r2SCAN+rVV10 run on bare GaSb(110), reaction GaCl3(g) → GaCl2* + Cl* (dissociative adsorption; GaCl2 goes to the Sb atom and Cl to the Ga atom) at two bonded surface atoms (bare Ga and bare Sb), lateral cell area of 1.58 nm² finished: bond distance of the new Ga-Sb bond in the product state = 2.55 angstrom, bond distance of the new Cl-Ga bond in the product state = 2.20 angstrom